Computed values

compound; system; functional; remark; bond length O-Ru [Å]; height above the adsorbate-free surface's top heavy atom [Å]
Cl:Si0.5Ge0.5(100)-(2×1) with both atoms of every dimer singly Cl-terminated; "O atom (bonded to Ru; one of 2 alike) of intact adsorbed RuO4, θ = 0.82 nm⁻²"; r²SCAN+rVV10; "one random arrangement of the alloy; at best metastable, as a reacted form is lower; a bond of the surface opens"; 1.67; 2.3